Calculated properties

With HISS, we obtain for the (100) surface of CaZn2Al2 (I4/mmm) (4.1 Å film) a mean density of states in a window of roughly ±0.2 eV centred on EF of 0.483 states/eV per atom.
With GGA-PBEsol, we obtain for the (100) facet of Ba-Mg-Au-Ag compound BaMg2AuAg (I4mm, tetragonal) (8.9-Å-thick slab) a mean density of states in a window of roughly ±0.2 eV centred on EF of 0.585 states/eV per atom.
With HISS, we obtain for the (101) surface of Zr2TiGa2 (P4/mbm) (11.6 Å film) a mean density of states in a window of roughly ±0.2 eV centred on EF of 0.350 states/eV per atom, a degree of spin polarisation around EF of 6.21 % and a highest spin moment of any atom of 1.548 Bohr magnetons.
Calculations on the (010) facet of Pd-Au-Al compound Pd3Au2Al (Cmmm, orthorhombic) (6.2-Å-thick slab) with LDA yield a mean density of states in a window of roughly ±0.2 eV centred on EF of 0.323 states/eV per atom.
With HISS, we obtain for the (100) surface of Sr4Sb2N (I4/mmm) (10.0 Å film) a mean density of states in a window of roughly ±0.2 eV centred on EF of 0.962 states/eV per atom.
With HSE, we obtain for a (001) thin film of Sc-Ga-Al compound ScGaAl (film thickness ~8 Å, plane indexed on the ordered lattice, Ge replacing the outermost Ga atoms) (remark: doubtful) a mean density of states in a window of roughly ±0.2 eV centred on EF of 0.439 states/eV per atom.
With r²SCAN+SOC, we obtain for LaY4Au5 (P4/mmm) a mean density of states in a window of roughly ±0.2 eV centred on EF of 0.575 states/eV per atom.
With GGA-PBEsol, we obtain for the (100) surface of ThPd2Ge2 (I4/mmm) (6.4 Å film) a mean density of states in a window of roughly ±0.2 eV centred on EF of 0.620 states/eV per atom.
With GGA-PBEsol, we obtain for a (001) thin film of Cu-Sn compound Cu3Sn (approximately 10 Å thick, with In on the outermost Sn sites) a mean density of states in a window of roughly ±0.2 eV centred on EF of 0.339 states/eV per atom.
With HSE, we obtain for the (010) facet of La-Co-Zn compound LaCo2Zn5 (Immm, orthorhombic) (10.8-Å-thick slab) a mean density of states in a window of roughly ±0.2 eV centred on EF of 0.407 states/eV per atom.
With N12, we obtain for a (11-20) film of LaTaSi3 (about 9 Å thick (on the ordered crystal's own axes)) a mean density of states in a window of roughly ±0.2 eV centred on EF of 0.747 states/eV per atom.
Calculations on TbB6 (Pm-3m) with optPBE-vdW yield a mean density of states in a window of roughly ±0.2 eV centred on EF of 1.888 states/eV per atom, a degree of spin polarisation around EF of -96.24 % and a highest spin moment of any atom of 5.506 Bohr magnetons.
Calculations on the (110) surface of In8Sn3 (C2/m) (13.0 Å film) with HSE (remark: doubtful) yield a mean density of states in a window of roughly ±0.2 eV centred on EF of 0.393 states/eV per atom.
With HISS+SOC, we obtain for a (10-10) thin film of indium bismuth oxide InBiO2 (film thickness ~9 Å, plane indexed on the ordered lattice, Au replacing the outermost Bi atoms) (remark: doubtful) a mean density of states in a window of roughly ±0.2 eV centred on EF of 0.175 states/eV per atom.
With LDA, we obtain for a (100) thin film of strontium zinc arsenide SrZn2As2 (film thickness ~8 Å, plane indexed on the ordered lattice, Bi replacing the outermost As atoms) a mean density of states in a window of roughly ±0.2 eV centred on EF of 0.353 states/eV per atom.
Calculations on the (100) surface of Sr2CoPtO6 (I4/m) (5.2 Å film) with GGA-PBEsol yield a mean density of states in a window of roughly ±0.2 eV centred on EF of 0.567 states/eV per atom, a degree of spin polarisation around EF of 19.54 % and a highest spin moment of any atom of 1.711 Bohr magnetons.
With HSE, we obtain for the (11-20) surface of Zr2WVC4 (R3m) (6.3 Å film) a mean density of states in a window of roughly ±0.2 eV centred on EF of 0.281 states/eV per atom.
With HSE, we obtain for the (110) facet of Fe-Pt-Zn compound FePt5Zn4 (P4/mmm, tetragonal) (7.9-Å-thick slab) a mean density of states in a window of roughly ±0.2 eV centred on EF of 0.220 states/eV per atom, a degree of spin polarisation around EF of -4.46 % and a highest spin moment of any atom of 3.542 Bohr magnetons.
Calculations on the Pu-Ru compound PuRu (Pm-3m, cubic) with r²SCAN (remark: doubtful) yield a mean density of states in a window of roughly ±0.2 eV centred on EF of 1.598 states/eV per atom, a ⟨vF⟩ of 2.210 10⁵ m/s, a degree of spin polarisation around EF of 66.08 % and a highest spin moment of any atom of 4.642 Bohr magnetons.
With GGA-PBEsol, we obtain for the (100) facet of scandium cobalt silicide Sc2Co2Si (Immm, orthorhombic) (7.5-Å-thick slab) a mean density of states in a window of roughly ±0.2 eV centred on EF of 0.965 states/eV per atom.
Calculations on a (110) film of Ru3Ir2NiAl2 (about 8 Å thick (on the ordered crystal's own axes), with Cu for the outermost Al) with HSE yield a mean density of states in a window of roughly ±0.2 eV centred on EF of 0.641 states/eV per atom.
With optB88-vdW, we obtain for VFe4Pt5 (P4/mmm) a mean density of states in a window of roughly ±0.2 eV centred on EF of 0.719 states/eV per atom, a degree of spin polarisation around EF of -19.31 % and a highest spin moment of any atom of 2.901 Bohr magnetons.
Calculations on the Ru-Ir-Pd compound RuIrPd (P3m1, trigonal) with GGA-PBEsol yield a mean density of states in a window of roughly ±0.2 eV centred on EF of 1.057 states/eV per atom, an arithmetic mean of the Voigt and Reuss shear moduli of 141.4 GPa, a Young's modulus (Voigt–Reuss–Hill average) of 366.7 GPa, a c11 of 554.4 GPa, a c12 of 205.1 GPa and a c13 of 165.8 GPa.
With MGGAC, we obtain for the (110) surface of NbRu5Al4 (P4/mmm) (8.6 Å film) a mean density of states in a window of roughly ±0.2 eV centred on EF of 0.705 states/eV per atom.